DFT results

Q: What does v2-sregTM give for Ru2CoSb (Fm-3m, No. 225) (+3% equibiaxial strain in (111), other strain components zero)?
A: The magnetic moment per atom is 0.52 μB/atom.